Computed values

A gallium atom occupying an aluminum lattice site in V₂Ir₃Al (space group P4/mmm) (1 out of 4) was studied in HSE, where its substitution energy equals 1.03 eV. Within r2SCAN+SOC, a zirconium atom occupying a platinum lattice site in orthorhombic PtSi (space group Pnma) (1 out of 16) (remark: doubtful: it includes the strain energy of another functional's geometry) is found to have a substitution energy of 0.73 eV.